Q: What does r2SCAN+rVV10 give for one H2 molecule on free-standing pristine monolayer 1H-MoS2 (at the transition state for passing through) (remark: the gas bonds to the opening on its way, and may stay there; the molecule splits and forms again on the way)?
A: The theoretical gap between the filled and empty levels at Γ (in a periodic sheet of 81 atoms) is 0.82 eV.

Task: estimate the HSE06-D3(BJ) on r2SCAN+rVV10 geometries result for a single Si atom on freestanding pristine 1L h-BN (permeation TS) (remark: bonds of the sheet break open).
Answer: theoretical gap between the filled and empty levels at Γ (in a periodic sheet of 72 atoms) 2.80 eV

Q: What does HSE06-D3(BJ) on r2SCAN+rVV10 geometries give for single Si atom on free-standing 1H-WS<sub>2</sub> (monolayer), two S vacancies, one per face, at the shortest possible distance (permeation TS) (remark: bonds of the sheet break open)?
A: The theoretical gap between the filled and empty levels at Γ (in a periodic sheet of 79 atoms) is 0.99 eV.

Task: estimate the HSE06-D3(BJ) on r2SCAN+rVV10 geometries result for one H<sub>2</sub> molecule on free-standing monolayer 1H-MoSe<sub>2</sub> with a single Se site vacant in the top layer (weakly bound on the upper side, at its physisorption minimum) (remark: the molecule can also react with the sheet).
Answer: theoretical gap between the filled and empty levels at Γ (in a periodic sheet of 80 atoms) 1.59 eV

Task: estimate the HSE06-D3(BJ) on r2SCAN+rVV10 geometries result for single Ne atom on free-standing 1H-MoSe<sub>2</sub> (monolayer), O_Se substitutional defect on the upper face (weakly bound on the upper side, at its physisorption minimum).
Answer: theoretical gap between the filled and empty levels at Γ (in a periodic sheet of 81 atoms) 1.89 eV

Q: What does HSE06-D3(BJ) on r2SCAN+rVV10 geometries give for one O atom on suspended monolayer hexagonal BN with a hexavacancy of one ring (as landed)?
A: The theoretical gap between the filled and empty levels at Γ (in a periodic sheet of 66 atoms) is 3.12 eV.

Q: What does HSE06-D3(BJ) on r2SCAN+rVV10 geometries give for one N<sub>2</sub> molecule on a free-standing h-BN monolayer with a four-atom, N-centred triangular pore, each of the 6 pore-edge atoms saturated by one H (permeation TS)?
A: The theoretical gap between the filled and empty levels at Γ (in a periodic sheet of 74 atoms) is 4.39 eV.